DFT results

- H at the Σ7 (321)[-111] symmetric tilt grain boundary in fcc Cu, 1.05 solute atoms per nm²: r²SCAN (remark: this method missed its lab check) energy change on moving the solute from its most stable bulk Cu site to the most stable segregation site (negative if bound) -0.16 eV